First-principles data

Compound	Case	Theory	Remark	Result
the reaction HCOOH* → CHOH* + O* on Rh(211) precovered with 1.7 acac per nm²	1.78 nm² cell, acac: acetylacetonate	r2SCAN+rVV10//rev-vdW-DF2	not checked against measurements; the slab's lower magnetic state isn't used	ΔE_rxn (species adsorbed separately) -0.25 eV
non-crystalline SiO2 bearing 4.1 surface OH groups per nm²	reaction O-H* + O-Zr(NEt2)3* → (O)2Zr(NEt2)2* + HNEt2 (later ligand exchange; following O-H* + Zr(NEt2)4 → O-Zr(NEt2)3* + HNEt2; the grafted Zr is bonded to one O of the surface), cell area 1.45 nm²	HSE06-D3(BJ)//r2SCAN+rVV10	not checked against measurements; one patch of a glass that a learned potential made	best-site reaction energy to the separated products -0.21 eV